DFT results

Q: What does r2SCAN+rVV10 give for Er4GeTe3 in Cmmm?
A: The V/N is 27.1 Å^3/atom.